When Al1 Ca1 Nb1 O6 Sr1 (space group F-43m, #216) is calculated with AM05 (remark: doubtful: the cell and its end members may not have kept one structure), the enthalpy of mixing ΔH_mix from the Fm-3m end members Sr₂AlNbO₆ and Ca₂AlNbO₆ is 2.797 meV per atom.